First-principles data

compound, space group, case, theory, remark, result
monoclinic PtV2Se6, "C2/m, monoclinic", "neutral vanadium self-interstitial, 27-atom supercell", HSE06+D3(BJ), -, density of states within about 0.4 eV of the Fermi level 0.171 states/eV per atom; spin polarisation near the Fermi level 45.20 %; net spin moment of the cell 11.38 μB; largest spin moment on one atom 1.896 μB
YIn3N4, Pm-3m, -, LDA, -, density of states within about 0.4 eV of the Fermi level 0.232 states/eV per atom
tetragonal Ca2Pd9Bi, "P4/mmm, tetragonal", "neutral missing Ca atom, 24-atom supercell", HSE, -, density of states within about 0.4 eV of the Fermi level 0.498 states/eV per atom
Pd12InSb3, P4/mmm, -, GGA-PBEsol, -, density of states within about 0.4 eV of the Fermi level 0.460 states/eV per atom
rutile VO2, P42/mnm, "P substituting for V, 1 in 8", vdW-DF, -, density of states within about 0.4 eV of the Fermi level 0.408 states/eV per atom; spin polarisation near the Fermi level 90.95 %; net spin moment of the cell 8 μB; largest spin moment on one atom 1.172 μB
tetragonal YRu2Ga2C, "P4/mmm, tetragonal", "neutral Y-on-Ru antisite defect, 24-atom supercell", r²SCAN, -, density of states within about 0.4 eV of the Fermi level 0.444 states/eV per atom
orthorhombic FeCo3Ni12, "Amm2, orthorhombic", -, r²SCAN, -, density of states within about 0.4 eV of the Fermi level 0.937 states/eV per atom; spin polarisation near the Fermi level -72.17 %; largest spin moment on one atom 3.176 μB; energy of mixing from CoNi3 and FeNi3 in the I4/mmm structure 1.185 meV/atom
monoclinic HfSeTe, "Cm, monoclinic", "neutral missing Se atom (site 3 of 3), 27-atom supercell", HISS, -, density of states within about 0.4 eV of the Fermi level 0.348 states/eV per atom
monoclinic Ni10HgAu, "C2/m, monoclinic", -, r²SCAN, -, density of states within about 0.4 eV of the Fermi level 1.045 states/eV per atom; spin polarisation near the Fermi level -68.96 %; largest spin moment on one atom 0.758 μB
rhombohedral ordered Si0.5Ge0.25Sn0.25, "R-3m, rhombohedral", "B atom occupying a Si lattice site (next to 3 Ge and 1 Sn), 1/16 substitution", HISS, -, density of states within about 0.4 eV of the Fermi level 0.089 states/eV per atom
tetragonal TiMnIr2Co2Al2, "P-4m2, tetragonal", -, r²SCAN+rVV10, -, density of states within about 0.4 eV of the Fermi level 0.238 states/eV per atom; spin polarisation near the Fermi level 52.73 %; largest spin moment on one atom 3.431 μB
tetragonal ZrCr2Al4, "I4/mmm, tetragonal", "neutral missing Cr atom, 28-atom supercell", GGA-PBEsol, "doubtful: the cells may differ in a second way, such as a distortion that only some of them made, so their differences needn't come from the stated change", density of states within about 0.4 eV of the Fermi level 0.706 states/eV per atom
U2MoWB8, Amm2, -, LDA, -, density of states within about 0.4 eV of the Fermi level 0.800 states/eV per atom
tetragonal Mg2RuPt9, "P4/mmm, tetragonal", "neutral missing Pt atom (site 3 of 4), 24-atom supercell", HSE, -, density of states within about 0.4 eV of the Fermi level 0.583 states/eV per atom
tetragonal Ti2Pd2Ni2InAl, "P-4m2, tetragonal", "neutral missing Ti atom (8-fold site), 32-atom supercell", GGA-PBEsol, -, density of states within about 0.4 eV of the Fermi level 0.741 states/eV per atom
TiAuAl2, P4/mmm, "Zr substituting for Ti, 25% Zr", r²SCAN, -, density of states within about 0.4 eV of the Fermi level 0.431 states/eV per atom